Calculated properties

Ba3ZrTi2O9 [Amm2], neutral native Zr interstitial (Zr_i), 30-atom host supercell | LDA (remark: doubtful) | net spin magnetic moment per cell: 0.204 Bohr magnetons | maximum site-projected spin moment: 0.025 Bohr magnetons